LAK gives Ti4AuZn (P4/mmm) (on the lattice of Ti4NiZn) a DOS within ~0.2 eV of E<sub>F</sub> of 0.533 states/eV per atom.
r2SCAN+SOC gives rhombohedral N1 Pt1 Ti2 (R-3m) a ΔH<sub>f</sub> of -1.40 eV per atom.
r²SCAN gives trigonal Cu1 Ga3 Ni2 (P-3m1) a ΔH<sub>f</sub> of -0.25 eV per atom.
r²SCAN gives trigonal As1 Ga6 N2 P3 (P3m1) (+2% biaxial strain in the (0001) plane) a volume of 18.1 Å³ per atom.
PET-OMAD-S+D3(BJ) (machine-learned potential) gives rhombohedral Br1 I1 Pb1 (R-3m) (+2% biaxial strain in the (0001) plane) a volume of 35.6 Å³ per atom.
N12-SX predicts that Ba2SSe (R-3m) (-2.4% uniaxial strain along [0001], other dimensions held) has a calculated E<sub>gap</sub> of 3.02 eV.
SOGGA gives monoclinic Br4 Hg1 Pb1 Tl2 (C2/m) (remark: doubtful: it includes the strain energy of another functional's geometry) a ΔH<sub>f</sub> of -0.77 eV per atom.
HSE gives hexagonal P1 Si2 Ti6 (P-62m) (on the lattice of Ti6Ga2P) a DOS within ~0.2 eV of E<sub>F</sub> of 0.300 states/eV per atom.
GGA-PBEsol gives monoclinic Ca2 N2 S1 (C2/c) an incompressibility of 60 GPa.
HSE predicts that rhombohedral Cl2 K1 Tl1 (R-3m) has a D<sub>calc</sub> of 3.920 g/cc, an average nearest-neighbor distance of 3.198 Å, an a-axis lattice constant of 4.542 Å, a c-axis lattice parameter of 22.36 Å and an average Tl-site bond length (6 nearest neighbors) of 3.257 Å.
GGA-PBEsol predicts that LiGeP (R3m) (remark: doubtful) has a mean clamped-ion dielectric constant of 10.68 and a direction-averaged n(0) of 3.268.
DFT-LDA predicts that tetragonal Cu1 Ir2 W1 (I4/mmm) has a volume of 13.6 Å³ per atom.
DSH predicts that rhombohedral Ca1 Se3 Te1 Zn3 (R3m) has a calculated E<sub>gap</sub> of 2.34 eV.
AM05+SOC gives BaIrF6 (R-3m) (+1.5% biaxial strain in the (11-20) plane, other dimensions held) (remark: doubtful: the run may have ended in a false, metastable or unconverged electronic or spin state) a DOS within ~0.2 eV of E<sub>F</sub> of 0.703 states/eV per atom and a largest local magnetic moment (spin contribution) of 0.006 μ_B.
GGA-PBEsol predicts that tetragonal B1 Cu2 Ga1 S4 (I-4) has an elastic stiffness coefficient c<sub>13</sub> of 84.51 GPa, an elastic stiffness coefficient c<sub>33</sub> of 149.8 GPa, an elastic stiffness coefficient c<sub>44</sub> of 63.79 GPa, a VRH Poisson's ratio of 0.298, a polycrystalline longitudinal sound velocity of 6.239 km s⁻¹ and a S-wave velocity of the polycrystalline material of 3.346 km s⁻¹.
HSE predicts that HgRh2NiC (P4/mmm) has a lowest zone-center optical phonon frequency (negative if imaginary) of 100.8 cm^-1.